Computed values

InV2 (#139) (ε_[001] = +3%, uniaxial) was studied in optB88-vdW, where its atomic volume equals 16.3 Å³/atom. Within vdW-DF3-opt2, SnGe3 (#31) is found to have an atomic volume of 26.1 Å³/atom.